pristine Cu(111) against a methylated amorphous SiO2 model of SiOCH bearing 2.8 Si-CH3 and 1.4 OH groups per nm², initial uptake of bis(ethylcyclopentadienyl)ruthenium after the inhibitor methanethiol (100 Pa; a layer with a one-molecule gap in each cell wherever it stays), precursor partial pressure 10 Pa by transition-state theory on rev-vdW-DF2//r2SCAN+rVV10 (no better than guessing on published processes) (remark: this method missed its lab check on sticking probabilities; first steps on ideal surfaces, not a film's selectivity; one patch of a glass that a learned potential made; the limits are for a further step that takes 1 s or no time; the slab may have a lower form; this approach missed its lab check on selectivity) → lower bound on log10 of the ratio of uptake rates, Cu(111) to SiOCH, at 150 °C 1.2, orders of magnitude by which uptake on Cu(111) is faster than on SiOCH at 150 °C, upper limit 4.1